Calculated properties

Crystal & System & Functional & net atomic charge of Au from Bader analysis, defect charge state +1 [e] & net atomic charge of Au from Bader analysis, defect charge state 0 [e] & net atomic charge of Au from Bader analysis, defect charge state -1 [e] \\
\hline
α-molybdenum(IV) telluride & interstitial Au ($\mathrm{Au_{i}}$) & r2SCAN+rVV10 & -0.31 & -0.25 & -0.36 \\